compound; space group; system; functional; remark; result
Zr₂BN; Cmcm, No. 63; Pd interstitial (Pdᵢ); r2SCAN; with one B atom pushed out of its site; volume that one added Pd atom takes up 22.7 Å³
Pd5B; P21/c; interstitial Pd; r2SCAN; -; "volume that one added Pd atom takes up 22.1 Å³; change of the cell's net moment with one Pd atom added 0.00 μB"